Simulation summary

compound & space group & method & result \\
\hline
ZrNb$_{2}$Rh$_{5}$ & Pbam & r2SCAN meta-GGA & electrons per atom (filled shells, Zr 4d) 2.9; band centre from the Fermi level (filled shells, Zr 4d) -2.97 eV; electrons per atom (filled shells, Nb 4d) 4.0; band centre from the Fermi level (filled shells, Nb 4d) -3.26 eV; electrons per atom (filled shells, Rh 4d) 8.2; band centre from the Fermi level (filled shells, Rh 4d) -3.18 eV \\
Cs$_{4}$KTl$_{3}$Br$_{8}$ & R$\bar{3}$m & r2SCAN+rVV10 & electrons per atom (filled shells, Cs 5p) 6.0; band centre from the valence band top (filled shells, Cs 5p) -7.09 eV; electrons per atom (filled shells, K 3p) 6.0; band centre from the valence band top (filled shells, K 3p) -12.22 eV; electrons per atom (filled shells, Tl 6s) 2.0; band centre from the valence band top (filled shells, Tl 6s) -3.28 eV \\
SrIn$_{3}$Ga$_{2}$ & Immm & r2SCAN meta-GGA & electrons per atom (filled shells, Ga 4p) 2.3; band centre from the Fermi level (filled shells, Ga 4p) -3.13 eV \\
Y$_{6}$PdBi$_{2}$ & P$\bar{6}$2m & r2SCAN+rVV10 & electrons per atom (filled shells, Y 4d) 2.0; band centre from the Fermi level (filled shells, Y 4d) -1.78 eV; electrons per atom (filled shells, Pd 4d) 9.2; band centre from the Fermi level (filled shells, Pd 4d) -3.54 eV; electrons per atom (filled shells, Bi 6s) 1.6; band centre from the Fermi level (filled shells, Bi 6s) -11.49 eV \\
MgGa2Sn2 & P4/mbm & r2SCAN meta-GGA & electrons per atom (filled shells, Ga 4s) 1.3; band centre from the Fermi level (filled shells, Ga 4s) -6.00 eV; electrons per atom (filled shells, Ga 4p) 2.3; band centre from the Fermi level (filled shells, Ga 4p) -3.89 eV; electrons per atom (filled shells, Sn 5s) 1.6; band centre from the Fermi level (filled shells, Sn 5s) -6.62 eV \\
Cu2MnV3(PO4)6 & P1 & r2SCAN+U & electrons per atom (filled shells, P 3p) 1.0; band centre from the Fermi level (filled shells, P 3p) -7.05 eV; electrons per atom (filled shells, O 2p) 5.0; band centre from the Fermi level (filled shells, O 2p) -4.86 eV \\
CsK2In3F12 & R-3m & r2SCAN meta-GGA & electrons per atom (filled shells, Cs 5p) 5.9; band centre from the valence band top (filled shells, Cs 5p) -3.84 eV; electrons per atom (filled shells, K 3p) 6.0; band centre from the valence band top (filled shells, K 3p) -9.70 eV; electrons per atom (filled shells, In 5s) 0.4; band centre from the valence band top (filled shells, In 5s) -4.09 eV \\
Rb$_{3}$LaSb$_{2}$O$_{8}$ & P$\bar{3}$m1 & r2SCAN meta-GGA & electrons per atom (filled shells, Rb 4p) 6.0; band centre from the valence band top (filled shells, Rb 4p) -8.78 eV; electrons per atom (filled shells, La 5d) 1.2; band centre from the valence band top (filled shells, La 5d) -2.37 eV; electrons per atom (filled shells, La 4f) 0.2; band centre from the valence band top (filled shells, La 4f) -1.48 eV \\
Y7NiS5 & Cmcm & r2SCAN meta-GGA & electrons per atom (filled shells, Y 4d) 2.1; electrons per atom (filled shells, Ni 3d) 8.8; band centre from the Fermi level (filled shells, Ni 3d) -1.80 eV; electrons per atom (filled shells, S 3p) 4.6; band centre from the Fermi level (filled shells, S 3p) -5.40 eV \\
Am$_{4}$S$_{7}$ & P$\bar{4}$2m & r2SCAN meta-GGA & electrons per atom (filled shells, Am 6d) 2.0; electrons per atom (filled shells, Am 5f) 6.4; band centre from the Fermi level (filled shells, Am 5f) -0.80 eV; electrons per atom (filled shells, S 3p) 4.3; band centre from the Fermi level (filled shells, S 3p) -2.93 eV \\
NaBaSc(BO$_{3}$)$_{2}$ & R$\bar{3}$ & r2SCAN meta-GGA & electrons per atom (filled shells, O 2p) 5.1; band centre from the valence band top (filled shells, O 2p) -2.66 eV \\
SmNiAs & P$\bar{6}$m2 & r2SCAN meta-GGA & electrons per atom (filled shells, As 4p) 3.9; band centre from the Fermi level (filled shells, As 4p) -3.56 eV \\
triclinic Rb3RuF6 & #2 & r2SCAN meta-GGA & electrons per atom (filled shells, Rb 4p) 6.0; band centre from the valence band top (filled shells, Rb 4p) -10.96 eV; electrons per atom (filled shells, Ru 4d) 6.0; band centre from the valence band top (filled shells, Ru 4d) -2.30 eV; electrons per atom (filled shells, F 2p) 5.7; band centre from the valence band top (filled shells, F 2p) -5.14 eV \\
RbUPuO$_{6}$ & C2/m & r2SCAN+U & electrons per atom (filled shells, Rb 4p) 6.0; band centre from the valence band top (filled shells, Rb 4p) -10.11 eV; electrons per atom (filled shells, U 6d) 1.7; band centre from the valence band top (filled shells, U 6d) -3.58 eV; electrons per atom (filled shells, U 5f) 2.4; band centre from the valence band top (filled shells, U 5f) -2.27 eV \\
ZrV(PO$_{4}$)$_{3}$ & R3c & r2SCAN meta-GGA & electrons per atom (filled shells, O 2p) 4.9; band centre from the valence band top (filled shells, O 2p) -2.90 eV \\
AcMgPtZn$_{2}$ & Imm2 & r2SCAN meta-GGA & electrons per atom (filled shells, Zn 3d) 10; band centre from the Fermi level (filled shells, Zn 3d) -7.41 eV \\
K$_{2}$YPaS$_{4}$ & P2/m & r2SCAN+rVV10 & electrons per atom (filled shells, S 3p) 4.8; band centre from the Fermi level (filled shells, S 3p) -4.14 eV \\
Cs$_{4}$Mn$_{3}$SnBr$_{12}$ & Im$\bar{3}$m & r2SCAN+U+rVV10 & electrons per atom (filled shells, Sn 5p) 1.5; electrons per atom (filled shells, Br 4p) 5.6; band centre from the valence band top (filled shells, Br 4p) -2.34 eV \\
C$_{24}$H$_{20}$BNa & I$\bar{4}$2m & r2SCAN+rVV10 & electrons per atom (filled shells, B 2p) 2.3; band centre from the valence band top (filled shells, B 2p) -3.46 eV; electrons per atom (filled shells, C 2p) 3.2; band centre from the valence band top (filled shells, C 2p) -4.59 eV; electrons per atom (filled shells, H 1s) 0.7; band centre from the valence band top (filled shells, H 1s) -5.42 eV \\
KCuPuBr$_{5}$ & C2/c & r2SCAN+U & electrons per atom (filled shells, K 3p) 6.0; band centre from the valence band top (filled shells, K 3p) -13.76 eV; electrons per atom (filled shells, Cu 3d) 9.9; band centre from the valence band top (filled shells, Cu 3d) -0.48 eV; electrons per atom (filled shells, Pu 6d) 1.8; electrons per atom (filled shells, Pu 5f) 5.3 \\
Ag$_{3}$Te & I4/mmm & r2SCAN meta-GGA & electrons per atom (filled shells, Ag 4d) 9.9; band centre from the Fermi level (filled shells, Ag 4d) -5.02 eV; electrons per atom (filled shells, Te 5s) 1.9; band centre from the Fermi level (filled shells, Te 5s) -12.09 eV; electrons per atom (filled shells, Te 5p) 4.7; band centre from the Fermi level (filled shells, Te 5p) -3.89 eV \\
La$_{3}$Rh$_{4}$Sn$_{2}$ & C2/m & r2SCAN meta-GGA & electrons per atom (filled shells, La 5d) 2.0; band centre from the Fermi level (filled shells, La 5d) -2.32 eV; electrons per atom (filled shells, La 4f) 0.2; band centre from the Fermi level (filled shells, La 4f) -1.70 eV; electrons per atom (filled shells, Rh 4d) 8.4; band centre from the Fermi level (filled shells, Rh 4d) -2.26 eV \\
Zr$_{2}$Rh$_{4}$Pt$_{2}$B & I4/mmm & r2SCAN meta-GGA & electrons per atom (filled shells, Zr 4d) 2.8; band centre from the Fermi level (filled shells, Zr 4d) -3.25 eV; electrons per atom (filled shells, Rh 4d) 8.3; band centre from the Fermi level (filled shells, Rh 4d) -2.81 eV; electrons per atom (filled shells, Pt 5d) 8.8; band centre from the Fermi level (filled shells, Pt 5d) -4.10 eV \\
Y2ScCu4Ge4 & Immm & r2SCAN meta-GGA & electrons per atom (filled shells, Ge 4s) 1.4; band centre from the Fermi level (filled shells, Ge 4s) -9.05 eV; electrons per atom (filled shells, Ge 4p) 3.3; band centre from the Fermi level (filled shells, Ge 4p) -3.02 eV \\